Calculated properties

Calculations on an O atom (bonded to 4 Zn; 3.72 Å from the defect) at interstitial H (charge -1; as a hydroxyl; nearest metals Zn at 2.4 Å, Zn at 2.4 Å, In at 2.6 Å, Zn at 2.7 Å and Zn at 2.7 Å) in a-InGaZnO (In:Ga:Zn = 1:3:6) with LAK on r2SCAN geometries (remark: such values missed their lab check; a learned potential made the glass; metals trap two of the electrons, and in HSE06 such forms are almost never as stable as charge +1) yield a quadrupole coupling C_Q of ¹⁷O of 2.64 MHz.